Calculated properties

We ran r2SCAN on the (11-20) surface of In2GaNSb2 (P3m1) (8.2 Å film) and found that its mean NN distance is 2.399 angstrom, its z_max − z_min of the slab's atomic positions is 7.654 angstrom and its minimum atomic pair distance r_min is 2.091 angstrom.

When the (101̄0) face of Ta-Co-Sn compound Ta₂Co₃Sn (P6₃/mmc) (8.6 Å film) is calculated with r2SCAN, the mean NN distance is 2.409 angstrom, the z_max − z_min of the slab's atomic positions is 7.393 angstrom and the minimum atomic pair distance r_min is 2.104 angstrom.

When the (001) face of Pd-Au-In compound Pd₆Au₅In (Immm) (12.5 Å film) is calculated with r2SCAN, the mean NN distance is 2.755 angstrom, the z_max − z_min of the slab's atomic positions is 10.74 angstrom and the minimum atomic pair distance r_min is 2.708 angstrom.

We ran PBEsol on the (100) face of ErMn₂Si₂ (erbium manganese silicide) (I4/mmm) (5.7 Å film) and found that its mean NN distance is 2.441 angstrom, its z_max − z_min of the slab's atomic positions is 3.876 angstrom and its minimum atomic pair distance r_min is 2.292 angstrom.

When the (100) face of CdGaNO (Pca2₁) (11.6 Å film) is calculated with HSE06, the mean NN distance is 1.945 angstrom, the z_max − z_min of the slab's atomic positions is 9.936 angstrom and the minimum atomic pair distance r_min is 1.802 angstrom.

We ran r2SCAN on the (010) face of AgBi₂S₃F (P2₁/m) (5.9 Å film) and found that its mean NN distance is 2.433 angstrom, its z_max − z_min of the slab's atomic positions is 4.425 angstrom and its minimum atomic pair distance r_min is 2.125 angstrom.

We ran PBEsol on the (110) face of Hf-Ir-Co-Al compound HfIrCoAl (F4̄3m) (8.7 Å film) and found that its mean NN distance is 2.574 angstrom, its z_max − z_min of the slab's atomic positions is 6.646 angstrom and its minimum atomic pair distance r_min is 2.476 angstrom.

When the (001) face of AgAs₂ (silver arsenide) (P2₁/c) (11.6 Å film) is calculated with r2SCAN, the mean NN distance is 2.434 angstrom, the z_max − z_min of the slab's atomic positions is 11.01 angstrom and the minimum atomic pair distance r_min is 2.272 angstrom.

We ran PBEsol on the (101̄0) face of Li-Sm-Bi compound Li₃SmBi₂ (P3̄m1) (4.1 Å film) and found that its mean NN distance is 2.866 angstrom, its z_max − z_min of the slab's atomic positions is 3.294 angstrom and its minimum atomic pair distance r_min is 2.746 angstrom.

We ran HSE06 on the (100) face of LuAgTe₂ (lutetium silver telluride) (P4̄2₁m) (10.3 Å film) and found that its mean NN distance is 2.812 angstrom, its z_max − z_min of the slab's atomic positions is 10.48 angstrom and its minimum atomic pair distance r_min is 2.705 angstrom.

When a (010)-cut slab of Y-Pt-In compound YPt₂In (about 9 Å thick (on the ordered crystal's own axes), with Al for the outermost In) is calculated with PBEsol, the mean NN distance is 2.607 angstrom, the vertical height h between the lowest and highest atoms is 6.866 angstrom and the minimum distance d_min from a substitution site to any atom in the rest of the slab is 2.450 angstrom.

We ran r2SCAN on the (110) surface of Ru5Pt4 (I4/mmm) (11.5 Å film) and found that its mean NN distance is 2.608 angstrom, its z_max − z_min of the slab's atomic positions is 9.449 angstrom and its minimum atomic pair distance r_min is 2.548 angstrom.

When the (101) surface of RbCaCl3 (P4/mbm) (4.4 Å film) is calculated with HSE06, the mean NN distance is 2.774 angstrom, the z_max − z_min of the slab's atomic positions is 3.509 angstrom and the minimum atomic pair distance r_min is 2.633 angstrom.

When the (100) face of Nb-W compound NbW₈ (I4/mmm) (14.3 Å film) is calculated with r2SCAN, the mean NN distance is 2.686 angstrom, the z_max − z_min of the slab's atomic positions is 12.68 angstrom and the minimum atomic pair distance r_min is 2.533 angstrom.

When the (001) face of InTeS (Cmcm) (14.2 Å film) is calculated with PBEsol, the mean NN distance is 2.697 angstrom, the z_max − z_min of the slab's atomic positions is 11.50 angstrom and the minimum atomic pair distance r_min is 2.586 angstrom.

When the (010) face of SrAuSbTe₃ (P2₁/m) (11.0 Å film) is calculated with HSE06, the mean NN distance is 2.850 angstrom, the z_max − z_min of the slab's atomic positions is 10.05 angstrom and the minimum atomic pair distance r_min is 2.662 angstrom.